1. second intermediate in the aqueous cleavage of the Si-N bond of Si(OH)2F-NHSiH3 (a cluster model of silicon nitride) by OH⁻ with N(CH3)4⁺, 3 further explicit waters, etchant at 1 mol/L, its parts already together, associative path; at this point: adduct: B3LYP-D4/C-PCM Si–N_LG distance (LG: leaving group) 2.036 Å
2. third transition state in the aqueous cleavage of the Si-N bond of Si(OSiH3)2(NH2)-NHSiH3 (a cluster model of silicon oxynitride) by HO2⁻ (keeping its O-O bond), 3 further explicit waters, etchant at 1 mol/L, associative path; at this point: Si-N breaks: B3LYP-D4/C-PCM Si–N_LG distance (LG: leaving group) 2.548 Å, imag. freq. (abs. value) 136 1/cm
3. gas-phase protonolysis TS for SiH3N(CH3)2 + CH3CH(CH3)OH → SiH3OCH(CH3)2 + HN(CH3)2, singlet path: ωB97X-D3(BJ) bond-breaking Si···N distance 1.86 Å, Mayer bond order of the breaking Si–N bond 0.79, bond-breaking H···O distance 1.24 Å, Mayer bond order of the breaking H–O bond 0.46, interatomic distance R(Si-O) of the incipient bond 2.07 Å, forming-bond Si-O Mayer BO 0.49
4. TS2 for Si–N bond cleavage of Si(NH2)(OH)2–NHSiH3 by H3PO4/H3O⁺ in water, a cluster model of Si₃N₄, 3 further explicit waters, etchant at 1 mol/L, its parts already together, associative path; at this point: H transfer: B3LYP-D4/C-PCM Si–N_LG distance (LG: leaving group) 1.795 Å, imag. freq. (abs. value) 900 1/cm
5. transition state 2 for Si-N bond breaking in the silicon nitride model cluster Si(OH)3-NHSiH3 by H3O⁺ in aqueous acid, 2 further explicit waters, etchant at 1 mol/L, associative path; at this point: Si-N breaks and H transfer: B3LYP-D4/C-PCM Si–N_LG distance (LG: leaving group) 2.387 Å, imag. freq. (abs. value) 177 1/cm
6. first transition state in the aqueous cleavage of the Si-N bond of Si(OSiH3)2(NH2)-NHSiH3 (a cluster model of silicon oxynitride) by water (helped by NH3), 3 further explicit waters, etchant at 1 mol/L, associative path; at this point: Si-O forms and H transfer: B3LYP-D4/C-PCM Si–N_LG distance (LG: leaving group) 1.734 Å, imag. freq. (abs. value) 732 1/cm, silicon–oxygen separation along the forming bond 1.915 Å, bond angle between the attacking and departing groups 87 °
7. second transition state in the aqueous cleavage of the Si-N bond of Si(NH2)2F-N(SiH3)2 (a silicon nitride cluster model) by OH⁻ with N(CH3)4⁺, 3 further explicit waters, etchant at 1 mol/L, its parts already together, associative path; at this point: Si-N breaks and H transfer: B3LYP-D4/C-PCM Si–N_LG distance (LG: leaving group) 2.635 Å, imag. freq. (abs. value) 83 1/cm
8. first transition state in the aqueous cleavage of the Si-N bond of Si(OH)2F-NHSiH3 (a cluster model of silicon nitride) by HO2⁻ (keeping its O-O bond), 3 further explicit waters, etchant at 1 mol/L, associative path; at this point: Si-O forms: B3LYP-D4/C-PCM Si–N_LG distance (LG: leaving group) 1.713 Å, imag. freq. (abs. value) 123 1/cm, silicon–oxygen separation along the forming bond 2.364 Å, bond angle between the attacking and departing groups 80 °
9. first transition state in the aqueous cleavage of the Si-N bond of SiF2-NH in the ring SiF2NH(SiH2NH)2 (a cluster model of silicon nitride) by water (helped by H3PO4), 3 further explicit waters, etchant at 1 mol/L, associative path; at this point: Si-O forms: B3LYP-D4/C-PCM (remark: the vibrations don't confirm a saddle) Si–N_LG distance (LG: leaving group) 1.719 Å, imag. freq. (abs. value) 28 1/cm, silicon–oxygen separation along the forming bond 2.449 Å, bond angle between the attacking and departing groups 76 °
10. TS1 for cleavage of the Si–N bond of Si(OH)3–NH2 (silicon nitride cluster model) by aqueous HF, no further explicit waters, etchant at 1 mol/L, associative path; at this point: Si-F forms: B3LYP-D4/C-PCM Si–N_LG distance (LG: leaving group) 1.834 Å, imag. freq. (abs. value) 125 1/cm, silicon–fluorine separation along the forming bond 2.470 Å, bond angle between the attacking and departing groups 73 °